DFT results

Formula & Space group & System & Method & Calculated smallest direct gap [eV] \\
\hline
cubic Cu$_{3}$La$_{3}$Sb$_{4}$ & I$\bar{4}$3d, no. 220 & ε$_{biax}$ = +0.75% in the (110) plane & PBEsol & 0.272 \\
monoclinic C$_{2}$Cl$_{6}$Zn & P2$_{1}$/c, no. 14 & P = 2 GPa & HSE06+D3 & 4.832 \\